At the r²SCAN level, Co2H (space group Pbcn) shows a bulk modulus of 227 GPa. According to r2SCAN+U, CaNi<sub>3</sub>O<sub>6</sub> (space group P6<sub>3</sub>22) has a bulk modulus of 119 GPa. According to r²SCAN, Sc2Ti6N7 (space group Fm-3m) has a bulk modulus of 239 GPa. At the r²SCAN level, Y<sub>4</sub>HfNb<sub>2</sub>O<sub>12</sub> (space group C2/m) shows a bulk modulus of 182 GPa.